- Ga7N3As4 (#160), at 16 GPa: PBEsol mean atomic volume 15.3 A^3/atom
- Cr2MoSe4Te2 (#156), at 1.5 GPa: BEEF-vdW (remark: not the ground state; doubtful) mean atomic volume 21.8 A^3/atom
- MoRu3 (Pmm2), +2% uniaxial strain along [010], other dimensions held: BLYP theoretical bandgap 0.00 eV
- UCuSn (#194), +1% biaxial strain in the (0001) plane: r2SCAN mean atomic volume 20.4 A^3/atom
- CoGe2 (I4/mcm): PBEsol bulk modulus B0 155 GPa
- CaIn2Sb (P4/mmm), at 4.5 GPa: r2SCAN mean density of states in a window of roughly ±0.2 eV centred on EF 0.407 states/eV per atom
- In2AlSb3 (#139), -3% uniaxial strain along [110]: r2SCAN unit-cell parameter a 4.177 Å, length of lattice vector c 18.03 Å, ρ 6.570 g/cm3, mean nearest-neighbour (NN) spacing 2.880 Å, shortest In–neighbor distance in the first coordination shell 2.904 Å, d_max from In to its first coordination shell 3.096 Å
- pyrochlore In2Ge2O7, +1.2% uniaxial strain along [110]: HSE06 theoretical bandgap 3.12 eV; vs lab value: unstrained In2Ge2O7 (C2/m): band gap = 4.43 eV